{"formula": "silicon diarsenide", "sg": "#62", "xc": "r²SCAN+rVV10 shifted to the HSE06 gap", "refractive index at 589 nm (along a)": 3.84, "refractive index at 589 nm (along b)": 3.91, "refractive index at 589 nm (along c)": 3.39}
{"formula": "silver tetrathiotungstate", "sg": "#121", "xc": "r²SCAN+rVV10 shifted to the HSE06 gap", "refractive index at 589 nm (across c)": 2.96, "refractive index at 589 nm (along c)": 2.94}
{"formula": "In2(O2)F6", "sg": "#69", "xc": "r²SCAN+rVV10 shifted to the HSE06 gap", "refractive index at 589 nm (along a)": 1.48, "refractive index at 589 nm (along b)": 1.39, "refractive index at 589 nm (along c)": 1.37}
{"formula": "C13H15NOS2", "sg": "#4", "xc": "r²SCAN+rVV10 shifted to the HSE06 gap", "refractive index at 589 nm (along b)": 1.80, "refractive index at 589 nm (at 45° from a)": 1.83, "refractive index at 589 nm (at 39° from c)": 1.92}
{"formula": "CaAgAsO4", "sg": "#82", "xc": "r²SCAN shifted to the HSE06 gap", "refractive index at 589 nm (across c)": 1.70, "refractive index at 589 nm (along c)": 1.68}
{"formula": "Cs2SiCl5F", "sg": "#107", "xc": "r²SCAN+rVV10 shifted to the HSE06 gap", "refractive index at 589 nm (across c)": 1.69, "refractive index at 589 nm (along c)": 1.67}
{"formula": "CsAg7S4", "sg": "#85", "xc": "r²SCAN shifted to the HSE06 gap", "refractive index at 589 nm (across c)": 3.14, "refractive index at 589 nm (along c)": 2.93}
{"formula": "CuFe2Cl6", "sg": "#9", "xc": "r²SCAN+U+rVV10 shifted to the HSE06 gap", "refractive index at 589 nm (at 31° from a)": 1.26, "refractive index at 589 nm (along b)": 1.49, "refractive index at 589 nm (at 11° from c)": 1.94}
{"formula": "diyttrium triselenide", "sg": "#12", "xc": "r²SCAN+rVV10 shifted to the HSE06 gap", "refractive index at 589 nm (at 9° from c)": 2.73, "refractive index at 589 nm (along b)": 2.76, "refractive index at 589 nm (nearly perpendicular to the bc plane)": 2.77}
{"formula": "C22H32MnN12O10", "sg": "P-1", "xc": "r²SCAN+rVV10 shifted to the HSE06 gap", "refractive index at 589 nm (at 49° from b)": 1.47, "refractive index at 589 nm (at 38° from c)": 1.81, "refractive index at 589 nm (at 47° from a)": 1.87}
{"formula": "C10H12CoN6O6", "sg": "C2/c", "xc": "r²SCAN+rVV10 shifted to the HSE06 gap", "refractive index at 589 nm (nearly perpendicular to the bc plane)": 1.73, "refractive index at 589 nm (along b)": 1.83, "refractive index at 589 nm (at 6° from c)": 1.99}
{"formula": "Ca5CrN5", "sg": "#57", "xc": "r²SCAN shifted to the HSE06 gap", "refractive index at 589 nm (along a)": 1.98, "refractive index at 589 nm (along b)": 2.26, "refractive index at 589 nm (along c)": 1.86}
{"formula": "NaNbS2", "sg": "#194", "xc": "r²SCAN shifted to the HSE06 gap", "refractive index at 589 nm (across c)": 5.18, "refractive index at 589 nm (along c)": 3.17}
{"formula": "CaLa2SnO6", "sg": "#146", "xc": "r²SCAN shifted to the HSE06 gap", "refractive index at 589 nm (across c)": 2.03, "refractive index at 589 nm (along c)": 1.96}
{"formula": "AgZrSi2O7", "sg": "#5", "xc": "r²SCAN shifted to the HSE06 gap", "refractive index at 589 nm (at 37° from c)": 2.10, "refractive index at 589 nm (along b)": 2.86, "refractive index at 589 nm (at 51° from a)": 2.91}
{"formula": "Gd5Tc2O12", "sg": "#12", "xc": "r²SCAN shifted to the HSE06 gap", "refractive index at 589 nm (at 5° from b)": 2.00, "refractive index at 589 nm (at 12° from c)": 2.19, "refractive index at 589 nm (at 28° from a)": 2.38}
{"formula": "CuMgP2O7", "sg": "P21/c", "xc": "r²SCAN shifted to the HSE06 gap", "refractive index at 589 nm (at 44° from c)": 1.61, "refractive index at 589 nm (along b)": 1.72, "refractive index at 589 nm (at 21° from a)": 1.73}
{"formula": "beta-thorium chloride", "xc": "r²SCAN+rVV10 shifted to the HSE06 gap", "refractive index at 589 nm (across c)": 1.95, "refractive index at 589 nm (along c)": 1.92}
{"formula": "NaBeInCl4", "sg": "P21/m", "xc": "r²SCAN+rVV10 shifted to the HSE06 gap", "refractive index at 589 nm (at 5° from a)": 1.87, "refractive index at 589 nm (along b)": 1.90, "refractive index at 589 nm (nearly perpendicular to the ab plane)": 1.92}
{"formula": "Y2Ag2US6", "sg": "C2/m", "xc": "r²SCAN shifted to the HSE06 gap", "refractive index at 589 nm (at 28° from c)": 2.31, "refractive index at 589 nm (at 23° from a)": 2.44, "refractive index at 589 nm (along b)": 2.45}
{"formula": "GdLuV2O8", "sg": "#119", "xc": "r²SCAN shifted to the HSE06 gap", "refractive index at 589 nm (across c)": 2.06, "refractive index at 589 nm (along c)": 2.23}
{"formula": "Ge2VI6", "sg": "C2/m", "xc": "r²SCAN+U+rVV10 shifted to the HSE06 gap", "refractive index at 589 nm (at 37° from a)": 2.68, "refractive index at 589 nm (along b)": 2.86, "refractive index at 589 nm (at 51° from c)": 2.87}
{"formula": "RbPuO(PO4)", "sg": "#15", "xc": "r²SCAN shifted to the HSE06 gap", "refractive index at 589 nm (perpendicular to the bc plane)": 1.71, "refractive index at 589 nm (along b)": 1.77, "refractive index at 589 nm (along c)": 2.18}
{"formula": "K3UI2Cl6", "sg": "#12", "xc": "r²SCAN+U shifted to the HSE06 gap", "refractive index at 589 nm (at 33° from a)": 1.68, "refractive index at 589 nm (along b)": 2.03, "refractive index at 589 nm (at 32° from c)": 2.08}